DFT results

CdTe0.114Se0.886 (F-43m), random alloy; HSE; theoretical energy gap including spin-orbit interaction 1.33 eV; theoretical bowing parameter b of the energy gap 0.62 eV; bowing parameter b (with SOC) 0.73 eV
delafossite LuAgO2 (01-15) (R-3m), terminated by a half layer of Ag over O; r²SCAN; E_surf 1.08 J/m2
α-quartz-type gallium(III) arsenate (P3121), V_O, 6c site (0.1, 0.7, 0.79); DD-RSH-CAM (remark: further charges may be stable); (0/2+) level relative to the valence band maximum 4.38 eV; (0/2+) level's depth below the conduction band minimum 3.57 eV
NiCN2 (P63/mmc), (10-10) surface, ending in CN2 over 2 Ni, from the bulk band edges; r²SCAN; E_vac − E_VBM 5.90 eV
CuAuBi (P-3m1); r2SCAN+rVV10; total DOS at the Fermi energy calculated with SOC 0.34 per eV per atom
kiddcreekite Cu6SnWS8, Al_Sn, growth conditions most conducive to defect formation; r2SCAN with HSE06 band edges (remark: further charges may be stable); formation energy (E_F = E_g/2) -0.18 eV
monoclinic Cu2HgSiSeS3 (010) (Cm), terminated by Cu over S, from the bulk band edges; r²SCAN; E_vac − E_VBM 5.54 eV
monoclinic BaZr2F10 (11-2) (C2/c), terminated by F (out of 3 F) over 2 F, 2 F (out of 3 F) and F, from the bulk band edges; r²SCAN; E_vac − E_VBM 10.31 eV